Simulation summary

r²SCAN run on TaB2(1 0 0) surface (No. 141), slab thickness = 6.4 Å finished: work function = 5.26 eV; vs measured: TaB2 (P6/mmm): work function 4.06 eV (extrapolated to 0 K from linear high-temperature dependence)
r2SCAN+SOC run on HfIrCuAl (F-43m), (110) surface, 8.8 Å film finished: work function = 4.18 eV
MVS run on CrCuBaAs2(1 0 0) surface (No. 119), slab thickness = 8.1 Å finished: work function = 3.80 eV
PBEsol run on Au2NiLa2(0 1 0) surface (No. 12), slab thickness = 8.0 Å finished: work function = 3.31 eV